Q: What does r2SCAN+U give for Ni3Cr2O6 (space group No. 12)?
A: The magnetic moment is 0.00 Bohr magnetons per atom.

Task: estimate the HSE06 result for LiAlGe2N4 (space group No. 7).
Answer: theoretical E_g (direct) 4.59 eV and theoretical energy gap including spin-orbit interaction 4.59 eV

Task: estimate the r2SCAN result for In2TiO2 (space group C2/m).
Answer: shear modulus G 20 GPa and modulus of elasticity in tension 53 GPa

Q: What does r2SCAN give for Fe2Co (space group No. 139)?
A: The average vacancy-set energy is 2.22 eV.